First-principles data

formula & space group & case & theory & result & lab value \\
\hline
Ge$_{2}$TiSbTe$_{5}$ & P3m1, no. 156 & - & rev-vdW-DF2 & lattice parameter a 4.150 Å; c-axis lattice parameter 16.98 Å; density ρ 6.247 g/cm3; average nearest-neighbour interatomic distance 2.888 Å; d$_{min}$(Te–first shell) 2.828 Å; maximum distance from Te to its first-shell neighbors 3.110 Å & - \\
Fe$_{2}$Co$_{4}$InSi & R$\bar{3}$m, no. 166 & +3% biaxial strain in the (0001) plane & DFT-PBE & lattice parameter a 4.205 Å; c-axis lattice parameter 19.96 Å; density ρ 7.993 g/cm3; average nearest-neighbour interatomic distance 2.376 Å; d$_{min}$(Fe–first shell) 2.357 Å; maximum distance from Fe to its first-shell neighbors 2.949 Å & - \\
Ta$_{3}$Nb$_{2}$VN$_{6}$ & Pm, no. 6 & -3% biaxial strain in the (100) plane & DFT-PBE & lattice parameter a 5.916 Å; unit-cell parameter b 2.845 Å; c-axis lattice parameter 7.405 Å; density ρ 11.75 g/cm3; average nearest-neighbour interatomic distance 2.131 Å; d$_{min}$(Nb–first shell) 2.139 Å & - \\
cubic perovskite SrHfO$_{3}$ & - & at 5 GPa & DFT-PBE & lattice parameter a 4.110 Å; density ρ 7.514 g/cm3; average nearest-neighbour interatomic distance 2.225 Å & SrHfO3 (E2_1 (perovskite type), Pm-3m) at ambient pressure: a = 4.08 Å; SrHfO3 (perovskite) at ambient pressure: density 7.74 g/cm³ (from unit-cell volume) \\